formula  space group  theory  mean atomic volume [A^3/atom]
Al5As2Sb3  R-3m  r²SCAN-L  21.3